Simulation summary

Calculations on PrBe13 (Fm-3c) with r²SCAN yield an unscreened Drude ħω_p of 4.14 eV, a lowest plasmon energy of 16.64 eV, an opaque-surface solar absorptance α_sol of 46 %, a visible light transmittance of a 10 nm film of 30 % and an average interband ε₂ between 800 and 2500 nm of 20.